We ran GGA-PBEsol on MnW [Pm$\bar{3}$m] (remark: doubtful) and found that its total magnetic moment per atom is 0.20 μB/atom.